With DFT-PBEsol, we obtain for Nb<sub>Ti</sub> in ZrTi<sub>2</sub>N (Cmmm, no. 65) (1 of 18 replaced) a density of states within about 0.4 eV of the Fermi level of 0.589 states/eV per atom.
Calculations on P<sub>O</sub> in BaW<sub>4</sub>O<sub>12</sub> (Im-3m, no. 229) (1 of 24 replaced) with BEEF-vdW yield a density of states within about 0.4 eV of the Fermi level of 0.191 states/eV per atom.
Calculations on a neutral Ca vacancy (site 1 of 4) in Ca6RhPt (Amm2) (24-atom cell) with DFT (r2SCAN) yield a density of states within about 0.4 eV of the Fermi level of 0.574 states/eV per atom.
With r2SCAN+D3(BJ), we obtain for Vac<sub>Ir</sub><sup>×</sup> in IrRh<sub>7</sub> (Fm-3m, no. 225) (cell size N<sub>atoms</sub> = 32) a density of states within about 0.4 eV of the Fermi level of 1.236 states/eV per atom.